We ran r²SCAN on SrCaGa2Si2 (strontium calcium gallium silicide) (space group P63/mmc, #194) and found that its electron-phonon resistivity at 300 K is 110.0 μΩ-cm.